Computed values

AgCuHgSnTe4 (I-4); r2SCAN+rVV10; C11: 62.0 GPa; C12: 41.6 GPa; C13: 41.8 GPa; C33: 59.0 GPa; C44: 23.3 GPa; C66: 22.2 GPa
Ti$_3$NbZn (C2/m, No. 12); r²SCAN; C44: 48.3 GPa; C55: 42.8 GPa; C66: 21.0 GPa; C15: -7.5 GPa; C25: 6.7 GPa; C35: -3.5 GPa
Zr2CuGeSi3 (Cmcm); r²SCAN; C11: 242 GPa; C12: 82.5 GPa; C13: 83.9 GPa; C22: 193 GPa; C23: 83.3 GPa; C33: 258 GPa
Y$_2$CoNi (Amm2, No. 38); r²SCAN; C44: 35.5 GPa; C55: 30.6 GPa; C66: 35.9 GPa
Ag$_5$AsSe$_4$ (P1, No. 1); r2SCAN+rVV10; C45: 2.8 GPa; C46: 4.2 GPa; C56: -1.7 GPa
ZrMnAl5 (P4/mmm); r²SCAN; C11: 192 GPa; C12: 19.4 GPa; C13: 76.9 GPa; C33: 181 GPa; C44: 83.4 GPa; C66: 57.6 GPa
SrMgInAl$_2$ (Imm2, No. 44); r²SCAN; C44: 41.4 GPa; C55: 44.7 GPa; C66: 33.9 GPa
MnCrS$_4$ (C2/m, No. 12); r2SCAN+rVV10; C46: -16.9 GPa
Co5RhAl6 (Cmmm); r²SCAN; C44: 149 GPa; C55: 149 GPa; C66: 97.5 GPa
AgHfTeO$_6$ (C2/c, No. 15); r²SCAN; C44: 21.9 GPa; C55: 31.3 GPa; C66: 52.9 GPa; C15: 6.7 GPa; C25: 4.8 GPa; C35: 17.1 GPa
Zr$_3$Ni (Cmcm, No. 63); r²SCAN; C11: 173 GPa; C12: 68.2 GPa; C13: 87.1 GPa; C22: 141 GPa; C23: 92.3 GPa; C33: 156 GPa
C6H16F2N4O2 (P1); r2SCAN+rVV10; C44: 5.0 GPa; C55: 5.9 GPa; C66: 8.3 GPa; C14: 1.0 GPa; C15: -2.5 GPa; C16: -1.8 GPa
Ba$_3$Au$_4$In$_7$ (C2/m, No. 12); r²SCAN; C46: -2.9 GPa
PtGaGe (F-43m); r²SCAN; C11: 159 GPa; C12: 120 GPa; C44: 27.2 GPa
YIrC2 (Amm2); r²SCAN; C11: 184 GPa; C12: 95.7 GPa; C13: 72.4 GPa; C22: 395 GPa; C23: 252 GPa; C33: 337 GPa
C$_2$H$_6$N$_8$O$_3$Pb (P2$_1$/c, No. 14); r2SCAN+rVV10; C46: -2.4 GPa